CsKAg2O2 (space group Immm) by MACE-MPA-0 (machine-learned potential) => bulk modulus 24 GPa
CdAl5 (space group P2/m, No. 10), (001) surface, 21.6 Å film by PET-OMAD-S (machine-learned potential) => surface energy σ 0.93 J/m2
diamond-cubic germanium, (111) surface, 19.7 Å film, hydrogen-capped by PBE+rVV10L => CBM depth below vacuum 4.13 eV
YSc4AlN6 (space group Cm, No. 8) by DFT-PBE => calculated density 4.516 g cm⁻³, mean nearest-neighbour distance 2.187 Å, length of lattice vector a 16.54 Å, cell length b 3.187 Å, unit-cell edge length c 5.601 Å, lattice angle β of the conventional cell 109.0 deg
BeTeO4 (space group I-4), B substituting for Be, 1 in 5 by DFT-r2SCAN (remark: doubtful) => total magnetic moment per cell 0.259 Bohr magnetons, largest atomic spin magnetic moment 0.010 Bohr magnetons
Ti2CN (space group P-3m1), Hf substituting for Ti, 12.5% Hf by DFT-PBE => near-Fermi-level density of states (DOS, window half-width ≈ 0.4 eV) 0.399 states/eV per atom
3R-tantalum disulfide, two-dimensional structure, 2 layers by DFT-PBE => near-Fermi-level density of states (DOS, window half-width ≈ 0.2 eV) 0.733 states/eV per atom
MgFeB4 (space group P6/mmm, No. 191), (11-20) surface, 4.5 Å film by DFT-PBE => calculated band gap 0.00 eV